DFT results

When Sb2O2Se (No. 139) is calculated with DFT-r2SCAN, the calculated density is 6.943 g/cm^3, the avg. NN distance rNN is 2.439 angstrom, the a-axis lattice constant is 3.783 angstrom, the lattice constant c is 11.85 angstrom and the mean bond length between the Sb site and its 4 nearest neighbours is 2.251 angstrom.

We ran DFT-HSE06 on AlVO4 (No. 216) (biaxial ε∥ = -2%, (001) plane) and found that its calculated density is 1.917 g/cm^3, its avg. NN distance rNN is 1.691 angstrom, its min. V–1NN distance is 1.682 angstrom, its longest V bond length in the first coordination shell is 1.682 angstrom and its lattice strain perpendicular to the (001) planes is 2.953 %.

When CuC2N2S2 (No. 12) is calculated with r2SCAN+rVV10, the calculated density is 2.599 g/cm^3, the avg. NN distance rNN is 1.399 angstrom, the a-axis lattice constant is 10.33 angstrom, the lattice parameter b is 3.799 angstrom, the lattice constant c is 5.975 angstrom and the conventional-cell β is 101.7 degrees. As measured, CuC2N2S2 (P-1) has a density of 2.356 g/cm³.

We ran DFT-r2SCAN on SrMg2NSb (No. 123) and found that its calculated density is 4.395 g/cm^3, its avg. NN distance rNN is 2.490 angstrom, its mean Sr–neighbor distance (2 nearest neighbors) is 2.560 angstrom and its mean Mg–neighbor distance (2 nearest neighbors) is 2.240 angstrom.

We ran DFT-r2SCAN on MnCuPtAu (No. 47) and found that its calculated density is 14.40 g/cm^3, its avg. NN distance rNN is 2.710 angstrom, its a-axis lattice constant is 3.719 angstrom, its lattice parameter b is 3.943 angstrom, its lattice constant c is 4.015 angstrom and its mean bond length between the Cu site and its 12 nearest neighbours is 2.753 angstrom.

We ran DFT-r2SCAN on Sr2MnCdO2Se2 (No. 8) and found that its calculated density is 4.974 g/cm^3, its avg. NN distance rNN is 2.273 angstrom, its a-axis lattice constant is 7.103 angstrom, its lattice parameter b is 4.104 angstrom, its lattice constant c is 12.20 angstrom and its conventional-cell β is 90.07 degrees.

When Lu3AsS2 (No. 164) is calculated with DFT-r2SCAN, the calculated density is 8.977 g/cm^3, the avg. NN distance rNN is 2.726 angstrom, the a-axis lattice constant is 3.882 angstrom, the lattice constant c is 9.408 angstrom and the mean bond length between the Lu site and its 6 nearest neighbours is 2.736 angstrom.

When GeVAsO6 (No. 149) is calculated with DFT-r2SCAN, the calculated density is 4.923 g/cm^3, the avg. NN distance rNN is 1.890 angstrom, the a-axis lattice constant is 4.919 angstrom, the lattice constant c is 4.739 angstrom and the mean bond length between the Ge site and its 6 nearest neighbours is 2.284 angstrom.